Simulation summary

ZrNb3C4 (R-3m); phonons alone in PBEsol, at 300 K; electron mean free path at 300 K: 4.2 nm
La3Se4 (I-43d); phonons alone in r2SCAN, at 300 K; electron mean free path at 300 K: 0.9 nm; resistivity due to electron-phonon scattering at 300 K: 355.24 μΩ cm; vs measured: resistivity = 360 μΩ cm (cubic, 300 K)
Sc5Ti3N8 (R-3m); phonons alone in PBEsol, at 300 K; electron mean free path at 300 K: 9.4 nm
SrCu (P6_3/mmc); phonons alone in PBEsol, at 300 K; electron mean free path at 300 K: 17.7 nm
Sr2Au (Pnnm); the Boltzmann equation for a metal (on r2SCAN's electron-phonon coupling, with PBEsol's spin-orbit correction); electron mean free path at 300 K: 11.7 nm; resistivity due to electron-phonon scattering at 300 K: 25.58 μΩ cm; r2SCAN resistivity of a square wire of width 8 nm at 300 K, including any spin-orbit correction: 55.9 μΩ cm; Drude momentum relaxation time of electrons at 300 K in r2SCAN, with any spin-orbit coupling correction included: 22.1 fs; r2SCAN electrical resistivity anisotropy ratio (max/min, including any SOC correction): 1.61; ρ_ph(300 K) along the best-conducting direction (r2SCAN, SOC-corrected where applicable): 21.96 μΩ cm
Ba3Pt7B2 (R-3m); phonons alone in PBEsol, at 300 K; electron mean free path at 300 K: 12.9 nm
Ni2TiAl (Fm-3m); phonons alone in PBEsol, at 300 K; electron mean free path at 300 K: 2.5 nm
Ti3Nb2Mo (P2_1/m); phonons alone in PBEsol, at 300 K; electron mean free path at 300 K: 1.9 nm
Sc4GeS2 (Cmcm); phonons alone in PBEsol, at 300 K; electron mean free path at 300 K: 2.5 nm
SrHg2In2 (I4/mmm); phonons alone in PBEsol, at 300 K; electron mean free path at 300 K: 8.2 nm
BaPd2In (Pmmn); phonons alone in PBEsol, at 300 K; electron mean free path at 300 K: 13.7 nm
Ti3ZnO (P4/mbm); phonons alone in PBEsol, at 300 K; electron mean free path at 300 K: 2.2 nm
Ti3Al3C (Fd-3m); phonons alone in PBEsol, at 300 K; electron mean free path at 300 K: 2.0 nm
HfMoSi (Pnma); the Boltzmann equation for a metal (on r2SCAN's electron-phonon coupling, with PBEsol's spin-orbit correction); electron mean free path at 300 K: 6.4 nm; resistivity due to electron-phonon scattering at 300 K: 41.02 μΩ cm; r2SCAN resistivity of a square wire of width 8 nm at 300 K, including any spin-orbit correction: 61.7 μΩ cm; Drude momentum relaxation time of electrons at 300 K in r2SCAN, with any spin-orbit coupling correction included: 14.6 fs; r2SCAN electrical resistivity anisotropy ratio (max/min, including any SOC correction): 1.28; ρ_ph(300 K) along the best-conducting direction (r2SCAN, SOC-corrected where applicable): 37.33 μΩ cm
Y5Ti3N8 (R-3m); phonons alone in PBEsol, at 300 K; electron mean free path at 300 K: 4.9 nm
Zr2CuSi4 (Cmcm); phonons alone in r2SCAN, at 300 K; electron mean free path at 300 K: 9.7 nm
LaNiGe2 (Cmcm); phonons alone in r2SCAN, at 300 K; electron mean free path at 300 K: 6.5 nm; resistivity due to electron-phonon scattering at 300 K: 25.36 μΩ cm
PtAlGe (F-43m); the Boltzmann equation for a metal (on r2SCAN's electron-phonon coupling, with PBEsol's spin-orbit correction); electron mean free path at 300 K: 9.1 nm; resistivity due to electron-phonon scattering at 300 K: 13.91 μΩ cm; r2SCAN resistivity of a square wire of width 8 nm at 300 K, including any spin-orbit correction: 24.9 μΩ cm; Drude momentum relaxation time of electrons at 300 K in r2SCAN, with any spin-orbit coupling correction included: 8.8 fs; r2SCAN electrical resistivity anisotropy ratio (max/min, including any SOC correction): 1.00; ρ_ph(300 K) along the best-conducting direction (r2SCAN, SOC-corrected where applicable): 13.91 μΩ cm
TiVC2 (R-3m); phonons alone in r2SCAN, at 300 K; electron mean free path at 300 K: 4.1 nm; resistivity due to electron-phonon scattering at 300 K: 27.63 μΩ cm
CsPd2Sb (Pmmn); the Boltzmann equation for a metal (on r2SCAN's electron-phonon coupling, with PBEsol's spin-orbit correction); electron mean free path at 300 K: 12.7 nm; resistivity due to phonon scattering at 300 K, calculated with the r2SCAN functional and any correction for spin-orbit interaction: 23.14 μΩ cm; r2SCAN resistivity of a square wire of width 8 nm at 300 K, including any spin-orbit correction: 20.4 μΩ cm; Drude momentum relaxation time of electrons at 300 K in r2SCAN, with any spin-orbit coupling correction included: 16.2 fs; r2SCAN electrical resistivity anisotropy ratio (max/min, including any SOC correction): 82.09; ρ_ph(300 K) along the best-conducting direction (r2SCAN, SOC-corrected where applicable): 12.11 μΩ cm
ScSnO2 (R-3m); phonons alone in PBEsol, at 300 K; electron mean free path at 300 K: 17.4 nm
MAX-phase Ti2AlN; phonons alone in r2SCAN, at 300 K; electron mean free path at 300 K: 8.27 nm
LuNiSi2 (Cmcm); the Boltzmann equation for a metal (on r2SCAN's electron-phonon coupling, with PBEsol's spin-orbit correction); electron mean free path at 300 K: 8.5 nm; resistivity due to electron-phonon scattering at 300 K: 18.08 μΩ cm; r2SCAN resistivity of a square wire of width 8 nm at 300 K, including any spin-orbit correction: 28.1 μΩ cm; Drude momentum relaxation time of electrons at 300 K in r2SCAN, with any spin-orbit coupling correction included: 11.3 fs; r2SCAN electrical resistivity anisotropy ratio (max/min, including any SOC correction): 2.07; ρ_ph(300 K) along the best-conducting direction (r2SCAN, SOC-corrected where applicable): 14.66 μΩ cm
La3Pd4Ge4 (Immm); phonons alone in PBEsol, at 300 K; electron mean free path at 300 K: 2.3 nm